Simulation summary

Compound	Method	Remark	Exchange-mediated step-descent rate per path, 25 °C [s⁻¹]	Exchange-mediated step-descent rate per path, 100 °C [s⁻¹]	Exchange-mediated step-descent rate per path, 250 °C [s⁻¹]	Exchange-mediated step-descent rate per path, 400 °C [s⁻¹]
lone Sb adatom at a square-microfaceted A step on Ag(111)	transition-state theory on RPBE with r²SCAN+rVV10's prefactor	the same calculation in r2SCAN+rVV10 missed its lab check on barriers; the prefactor is assumed, and may be tenfold off; only a scale, as the barrier is under 3 kT	2.7e+11	3.9e+11	6.1e+11	7.8e+11